Simulation summary

Q: What does HSE06 ΔSCF on r2SCAN geometries give for a Cuᵢ-Sn_Hf pair in monoclinic hafnium oxide (charge +3, atom: O with 1 Cu at 1.83 Å, 2 Hf at 2.18 to 2.20 Å and 1 Sn at 2.29 Å, 1.8 Å from the defect) (remark: such values missed their lab check)?
A: The O 1s core-level shift relative to the same site in the perfect crystal is 1.59 eV and the O 1s core-level binding energy shift relative to the average over O sites in the perfect crystal is 1.34 eV.

Task: estimate the HSE06 ΔSCF on r2SCAN geometries result for an O atom (neighbours Ga at 1.93 Å (which has 5 O), Ga at 1.95 Å (5 O), In at 2.27 Å (6 O), In at 2.47 Å (6 O)) in amorphous In-Ga-Zn oxide (In:Ga:Zn = 3:2:1) (defect-free, quenched sample 7) (remark: not checked against measurements; a learned potential made the glass).
Answer: ΔBE(O 1s) relative to the O mean in the defect-free film 0.08 eV